Within DFT-r2SCAN, NaCoTiO4 in P21/m is found to have a G-modulus of 43 GPa and a Young's modulus (Y) of 110 GPa.

Within r2SCAN+rVV10, Zn4GaAl5Se12 in P1 is found to have a G-modulus of 22 GPa and a Young's modulus (Y) of 56 GPa.